DFT results

compound; system; theory; remark; log10 of the reaction probability per collision from the gas (300 °C, if the layer doesn't block it)
Mo(N(CH3)2)4* -> Mo(CH3NCH2)(N(CH3)2)3* + H* on Mo(110) with 9.1×10¹⁴ CO cm⁻² preadsorbed; 1.75 nm² of surface per periodic cell; harmonic transition-state theory on RPBE//rev-vdW-DF2; "any barrier to entering the layer is left out; may be too fast, as any rise to the separated fragments isn't counted"; -11.6